Calculated properties

When an In atom (with a share of the trapped electrons; neighbours O at 2.04, 2.18, 2.23, 2.34 and 2.59 Å; nearest metal Zn at 2.65 Å; 2.31 Å from the defect) at an O vacancy (charge 0; the missing O was bonded to 1 In, 1 Ga and 2 Zn; nearest metals Zn at 1.4 Å, Zn at 1.7 Å, In at 2.3 Å, Ga at 2.7 Å and Ga at 3.1 Å) in InGaZnO<sub>4</sub> quenched into the amorphous state at 3 K ps⁻¹ is calculated with LAK on r2SCAN geometries (remark: such values missed their lab check, which had only other elements; a learned potential made the glass; includes a lasting rearrangement of the glass; the sign means little, as η is near 1), the quadrupole coupling constant C_Q of ¹¹⁵In is 367 MHz and the electric field gradient asymmetry parameter is 0.96. We ran LDA on zinc-blende-type Al<sub>0.67</sub>Sc<sub>0.33</sub>N alloyed with Si, with cation-site fractions of 12.5% Si and 4.17% compensating vacancies (zero external stress, random alloy modelled by one Al<sub>24</sub>Sc<sub>16</sub>Si<sub>6</sub>N<sub>48</sub> SQS) (remark: the same calculation in HSE06 missed its lab check) and found that its theoretical energy gap (counting any defect levels) is 1.86 eV. When a Ga atom (bonded to 4 As at 2.47 to 2.49 Å; 2.8 Å into the GaAs from the interface) in a stack of GaAs(110) with an overlayer of HfO<sub>2</sub> is calculated with HSE06 ΔSCF (remark: atoms' shifts narrowly missed their lab check; one small model of the interface), the Ga 2p binding energy shift relative to the average inside the GaAs layer is -0.01 eV. When initially bare amorphous HfO2, after replacing 0.8 O per nm² by S (1.20 nm² cell) is calculated with r2SCAN+rVV10 (remark: from a provisional projection; one patch of a glass that a learned potential made), the mean ICOHP of the intact Hf–O back bonds before modification, for surface Hf bonded to 1 S of the added atoms is -4.80 eV and the bond-averaged ICOHP for intact back bonds from surface Hf with 1 added S to neighboring O, after modification is -4.84 eV. When a two-atom system of uncharged Ag and Os in free space (lowest-lying state found, measured from the free-atom dissociation limit) is calculated with scalar-relativistic LDA (remark: not checked against measurements; lacks spin-orbit coupling, which matters here), the interaction energy ΔE<sub>int</sub> at 1.1 Å is 158.5 eV, the interaction energy ΔE<sub>int</sub> at 1.2 Å is 99.71 eV, the interaction energy ΔE<sub>int</sub> at 1.3 Å is 62.91 eV, the interaction energy ΔE<sub>int</sub> at 1.4 Å is 39.49 eV, the interaction energy ΔE<sub>int</sub> at 1.5 Å is 24.57 eV and the interaction energy ΔE<sub>int</sub> at 1.6 Å is 15.06 eV. When the band of the rock of SiH2 bonded to I and O (mixed with the skeletal bend at SiH2 bonded to I and O; twist of SiH2 bonded to I and O; one mode per cell) at the reacting site after the step O-H* + SiH2I2 → O-SiH2I* + HI on amorphous SiO<sub>2</sub> surface model (OH coverage = 4.1 nm⁻²) (in-plane cell area of 1.5 nm²) is calculated with r2SCAN+rVV10 (remark: such values missed their lab check in r2SCAN+rVV10; one small patch, and a learned potential made the glass; the product may have lower forms), the harmonic frequency ω is 575 cm^-1 and the harmonic frequency ω of the deuterated analog (D for H) is 433 cm^-1. When the etch step *AlH + *H → AlH2(g) (the Al is an adatom, and takes H from the terrace) on Al(111) with a terrace H coverage of 8.2 nm⁻² (surface area of 1.10 nm² per cell) is calculated with rev-vdW-DF2//r2SCAN+rVV10 (remark: not checked against measurements; the open-shell product is less sure), the energy change of reaction through to fully separated products is 1.56 eV, the product desorption energy is 1.90 eV and the energy to desorb the gaseous product from its lowest-energy adsorbed form found is 2.04 eV. We ran transition-state theory on optB88-vdW//r2SCAN+rVV10 (no better than guessing on published processes) on the initial uptake of MoCl5 after the inhibitor 1,3-dimethylimidazol-2-ylidene (100 Pa; a full layer wherever it stays) on Mo(110) (bare) against a-Si<sub>3</sub>N<sub>4</sub> terminated by NH<sub>2</sub> at 4.3 per nm² and NH at 4.3 per nm² (p<sub>precursor</sub> = 10 Pa) (remark: r2SCAN+rVV10 missed its lab check on sticking probabilities; first steps on ideal surfaces, not a film's selectivity; one patch of a glass that a learned potential made; the slab has a lower form; this approach missed its lab check on selectivity; uptake on Mo(110) may be too high; uptake on Si3N4 may be too high) and found that its log10 of the ratio of the uptake rate on Mo(110) to that on Si<sub>3</sub>N<sub>4</sub> at 250 °C is 0.0 and its log10 of the ratio of the uptake rate on Mo(110) to that on Si<sub>3</sub>N<sub>4</sub> at 400 °C is 0.0. We ran r2SCAN+rVV10 on the reaction HBr(g) → Br(surface) + 1/2 H2(g) on clean Mo(110) surface after uptake of 1.2 Br atoms/nm² (surface area of 0.84 nm² per cell) (remark: this method missed its lab check) and found that its coverage-averaged reaction energy, 0 → this coverage is -2.56 eV. We ran harmonic transition-state theory on RPBE//rev-vdW-DF2 on the cleavage of adsorbed CH<sub>3</sub>O into adsorbed CH<sub>3</sub> and one O adatom on the Si-terminated (021) face of TiSi<sub>2</sub> in the C49 structure (lattice constants ordered a < c < b) and found that its log10 k<sub>f</sub>(200 °C) in s⁻¹ is -2.3, its log10 k<sub>f</sub>(300 °C) in s⁻¹ is 0.4, its log10 k<sub>f</sub>(400 °C) in s⁻¹ is 2.3 and its common logarithm of the rate constant of the back reaction in s⁻¹ per site, at 300 °C and unit coverages is -8.9. We ran r2SCAN+SOC + Boltzmann transport with a constant mean free path on C14 Laves phase Re<sub>2</sub>Zr (crystal structure from r2SCAN) (remark: not checked against measurements) and found that its transverse Lorentz-force magnetoresistance Δρ/ρ (mean over three axes, B × MFP = 100 T nm) is 1.1 %, its transverse Lorentz-force magnetoresistance Δρ/ρ (mean over three axes, B × MFP = 1000 T nm) is 39 %, its longitudinal orbital magnetoresistance Δρ/ρ at Bℓ = 100 T nm, averaged over three axes is 0.27 % and its longitudinal orbital magnetoresistance Δρ/ρ at Bℓ = 1000 T nm, averaged over three axes is 6.7 %. We ran r2SCAN on a Re atom occupying a Si lattice site in beta-SiC and found that its closest rhenium–carbon distance, charge state 0 is 1.98 Å and its Re dopant offset from the lattice site at q = 0 is 0.08 Å.